When the CaBiO2Cl (010) surface (P2_1/m) (8.2 Å film) is calculated with HSE06, the ionization potential is 6.54 eV.